Calculated properties

Q: What does vdW-DF-C09 give for ordered Ba<sub>0.5</sub>Sr<sub>0.5</sub>Te [P4/mmm]?
A: The elastic constant C<sub>33</sub> is 97.81 GPa, the elastic constant C<sub>44</sub> is 16.14 GPa, the Poisson's ratio (Voigt–Reuss–Hill average) is 0.255, the v<sub>L</sub> (polycrystal) is 3.728 km/s, the speed of sound (shear waves, polycrystal) is 2.138 km/s and the Debye characteristic temperature from elastic data is 208.1 K.

Task: estimate the DFT-r2SCAN result for tricalcium dinitride [P6<sub>3</sub>/mmc].
Answer: elastic constant C<sub>33</sub> 106.1 GPa, elastic constant C<sub>44</sub> 42.92 GPa, Poisson's ratio (Voigt–Reuss–Hill average) 0.303, v<sub>L</sub> (polycrystal) 6.700 km/s, speed of sound (shear waves, polycrystal) 3.563 km/s and Debye characteristic temperature from elastic data 443.3 K

Task: estimate the DFT-PBEsol result for MnPd3 [P63/mmc].
Answer: elastic constant C<sub>33</sub> 286.6 GPa, elastic constant C<sub>44</sub> 42.90 GPa, highest spin moment of any atom 3.956 μB, Poisson's ratio (Voigt–Reuss–Hill average) 0.364, v<sub>L</sub> (polycrystal) 4.820 km/s and speed of sound (shear waves, polycrystal) 2.229 km/s
Measurements on MnPd3 (long-period Cu3Au-type superlattice, I4/mmm) find an ordered moment of 4.1 μB (powder, for Mn, neutron diffraction).

Q: What does DFT-r2SCAN give for La<sub>5</sub>CSe<sub>4</sub> [I4]?
A: The elastic constant C<sub>33</sub> is 147.9 GPa, the elastic constant C<sub>44</sub> is 27.37 GPa, the Poisson's ratio (Voigt–Reuss–Hill average) is 0.269, the v<sub>L</sub> (polycrystal) is 4.438 km/s, the speed of sound (shear waves, polycrystal) is 2.495 km/s and the Debye characteristic temperature from elastic data is 274.9 K.

Q: What does DFT-PBEsol give for ordered Ta<sub>0.125</sub>Nb<sub>0.875</sub> [I4/mmm]?
A: The elastic constant C<sub>33</sub> is 270.6 GPa, the elastic constant C<sub>44</sub> is 23.93 GPa, the Poisson's ratio (Voigt–Reuss–Hill average) is 0.411, the v<sub>L</sub> (polycrystal) is 4.864 km/s, the speed of sound (shear waves, polycrystal) is 1.888 km/s and the Debye characteristic temperature from elastic data is 245.3 K.

Q: What does DFT-PBEsol give for KB<sub>2</sub>AsO<sub>6</sub> [R-3] (in the KB<sub>2</sub>SbO<sub>6</sub> lattice)?
A: The elastic constant C<sub>33</sub> is 39.40 GPa, the elastic constant C<sub>44</sub> is 15.76 GPa and the Poisson's ratio (Voigt–Reuss–Hill average) is 0.171.

Q: What does DFT-PBEsol give for RbCuC2 [P42/mmc]?
A: The elastic constant C<sub>33</sub> is 17.12 GPa, the elastic constant C<sub>44</sub> is 2.88 GPa and the Poisson's ratio (Voigt–Reuss–Hill average) is 0.299.

Q: What does DFT-PBEsol give for Zr2GeC MAX phase [P63/mmc]?
A: The elastic constant C<sub>33</sub> is 266.0 GPa, the elastic constant C<sub>44</sub> is 107.5 GPa, the Poisson's ratio (Voigt–Reuss–Hill average) is 0.250, the v<sub>L</sub> (polycrystal) is 6.383 km/s, the speed of sound (shear waves, polycrystal) is 3.688 km/s and the Debye characteristic temperature from elastic data is 482.4 K.

Task: estimate the DFT-r2SCAN result for Mg3ZnN2O [P4/mmm].
Answer: elastic constant C<sub>33</sub> 338.1 GPa, elastic constant C<sub>44</sub> 47.73 GPa, Poisson's ratio (Voigt–Reuss–Hill average) 0.265, v<sub>L</sub> (polycrystal) 7.666 km/s, speed of sound (shear waves, polycrystal) 4.336 km/s and Debye characteristic temperature from elastic data 643.7 K

Q: What does DFT-PBEsol give for V7Cu [I4/mmm]?
A: The elastic constant C<sub>33</sub> is 274.1 GPa, the elastic constant C<sub>44</sub> is 41.57 GPa, the Poisson's ratio (Voigt–Reuss–Hill average) is 0.375, the v<sub>L</sub> (polycrystal) is 6.242 km/s, the speed of sound (shear waves, polycrystal) is 2.794 km/s and the Debye characteristic temperature from elastic data is 401.6 K.

Q: What does DFT-r2SCAN give for BaScTe<sub>2</sub>F [P4/mmm]?
A: The elastic constant C<sub>33</sub> is 128.6 GPa, the elastic constant C<sub>44</sub> is 26.60 GPa, the Poisson's ratio (Voigt–Reuss–Hill average) is 0.246, the v<sub>L</sub> (polycrystal) is 4.278 km/s, the speed of sound (shear waves, polycrystal) is 2.483 km/s and the Debye characteristic temperature from elastic data is 268.6 K.

Task: estimate the DFT-HSE06 result for La<sub>2</sub>SiO<sub>2</sub> [I4/mmm].
Answer: elastic constant C<sub>33</sub> 94.97 GPa, elastic constant C<sub>44</sub> 16.95 GPa, Poisson's ratio (Voigt–Reuss–Hill average) 0.279, v<sub>L</sub> (polycrystal) 4.465 km/s, speed of sound (shear waves, polycrystal) 2.473 km/s and Debye characteristic temperature from elastic data 291.6 K